First-principles data

We ran transition-state theory on ωB97M-V//r2SCAN+rVV10 on the reaction RuCpEt(CO)2 → Ru(C5H5)Et(CO)* + CO (RuCpEt(CO)2 = dicarbonyl(cyclopentadienyl)(ethyl)ruthenium) at a full inhibitor layer of acetic acid (bound by AcOH + OH* → C2H3O2* + H2O; 3.4 per nm²) on a-SiO₂ (4.1 OH/nm²) (1.45 nm² slab cell, gas phase at 10 Pa) (remark: not checked against measurements; an unconfirmed saddle; one patch of a glass that a learned potential made; the slab has a lower form; with estimated vibrations) and found that its Arrhenius activation energy of the reaction from the adsorbed state (250 °C) is 1.98 eV, its log10 of the rate constant of the reaction from the adsorbed state in s⁻¹ (250 °C) is -6.0, its log10 of the reverse rate constant in s⁻¹ (250 °C) is 9.6 and its log10 of the reaction probability per collision (250 °C) is -17.5.

We ran transition-state theory on r2SCAN+rVV10 on the reaction C7H18NSi* + H2O → SiMe3(NEt2) + OH* at a full inhibitor layer of (diethylamino)trimethylsilane (bound by SiMe3(NEt2) → SiC7H18N* + ½ H2; 2.0 per nm²) on W (110), bare (1.48 nm² slab cell, gas phase at 10 Pa) (remark: this method missed its lab check on layers' densities and losses) and found that its log10 of the rate constant of desorption of the gaseous product in s⁻¹ (250 °C) is 10.2 and its log10 of the reaction probability per collision (250 °C) is -10.0.

When the reaction C7H18NO3Si* + H* → C7H19NO3Si at a full inhibitor layer of (3-aminopropyl)triethoxysilane (bound by APTES + H* → SiC7H18NO2* + C2H6O; 1.7 per nm²) on a-HfO₂ (6.7 OH/nm²) (surface cell area 1.19 nm²) is calculated with r2SCAN+rVV10 (remark: one patch of a glass that a learned potential made; the reference surface relaxed to a lower form), the zero-point correction to the activation barrier is -0.11 eV.

We ran transition-state theory on optB88-vdW//r2SCAN+rVV10 on bis(ethylcyclopentadienyl)ruthenium adsorbed on a full inhibitor layer of 1,3-diisopropylimidazol-2-ylidene (bound by IiPr → C9H15N2* + ½ H2; 1.9 per nm²) on Ru (0001), bare (1.57 nm² slab cell, gas phase at 10 Pa) (remark: not checked against measurements; with estimated vibrations) and found that its log10 of the equilibrium fractional coverage by the intact molecule, ignoring reactions (250 °C) is -6.6.

When dicarbonyl(cyclopentadienyl)(ethyl)ruthenium adsorbed on bare TiN(100) surface (1.16 nm² slab cell, gas phase at 10 Pa) is calculated with transition-state theory on optB88-vdW//r2SCAN+rVV10 (remark: not checked against measurements), the log10 of the equilibrium fractional coverage by the intact molecule, ignoring reactions (250 °C) is -1.0.

We ran r2SCAN+rVV10 on HfCl4 adsorbed on a full inhibitor layer of butanethiol (bound by BuSH → C4H9S* + ½ H2; 5.6 per nm²) on Cu (110), bare (surface cell area 1.08 nm²) and found that its shortest distance from the molecule's Hf to an inhibitor's H is 2.95 Å, its height of the precursor's Hf above the undisturbed layer's top heavy atom is 3.3 Å and its net Bader charge of the adsorbed molecule is 0.00 e.